DFT results

YScTe3(10-2) slab [P21/m, monoclinic], Te-terminated, with Te and Sc beneath, from the bulk band edges | r2SCAN+rVV10 | ionization energy: 5.44 eV
UFe4P12(310) slab [Im-3, cubic], P-terminated, with 2 Fe beneath, from the bulk band edges | DFT-r2SCAN | ionization energy: 4.95 eV
usovite (Ba2CaMgAl2F14), (001) surface plane, F-terminated, with Mg beneath, from the bulk band edges | DFT-r2SCAN | ionization energy: 9.02 eV
MnFeF5 [C2/c], (11-2) surface, ending in 2 F over F, from the bulk band edges | r2SCAN+U | ionization energy: 7.04 eV
Bi3ScS6 [R-3], (21-34) surface, ending in Bi2S3 over S, from the bulk band edges | r2SCAN+rVV10 | ionization energy: 5.68 eV
Ag2SnTe2S(100) slab [Cmc21, orthorhombic], Te-terminated, with Ag beneath, from the bulk band edges | r2SCAN+rVV10 | ionization energy: 5.06 eV
SrLa3MgAlO8(110) slab [Amm2, orthorhombic], SrLa3MgAlO8-terminated, with SrLa3MgAlO8 beneath, from the bulk band edges | DFT-r2SCAN | ionization energy: 4.45 eV
GaAlF6 [R-3], (10-14) surface, ending in 2 F over GaAlF2, from the bulk band edges | DFT-r2SCAN | ionization energy: 12.69 eV
Ca3PI3 [I4132], (310) surface, ending in half a plane of Ca2P2I2 over Ca, from the bulk band edges | DFT-HSE06 | ionization energy: 5.32 eV
Al4CON2(102) slab [I-42m, tetragonal], Al4CON2-terminated, with Al4CON2 beneath, from the bulk band edges | DFT-r2SCAN | ionization energy: 5.62 eV
Ba3Er2Cu2PtO10(001) slab [C2/m, monoclinic], terminated by half a layer of O, with Cu, ErO2, Ba, ErO2, Cu, 2 O and O beneath, from the bulk band edges | DFT-r2SCAN (remark: 4f levels left out) | ionization energy: 5.28 eV
Ga2GeS(101) slab [I-42d, tetragonal], terminated by half a layer of Ga, with S, Ga and Ge beneath, from the bulk band edges | DFT-r2SCAN | ionization energy: 5.03 eV